Formula & Theory & Remark & Result \\
\hline
a-SiO$_{2}$/largely crystalline HfO$_{2}$ stack with a dipole layer of AlO_x & r2SCAN & a learned potential made the glass & added stack thickness Δt 1.958 angstrom; energy difference ΔE per cation relative to the parent oxide crystal 0.407 eV \\
Ge/Al0.5625Ga0.4375As0.75P0.25 on Ge(110) & HSE06+SOC & this method failed a lab check: barrier for electrons & electron barrier from the first layer into the second layer 0.202 eV \\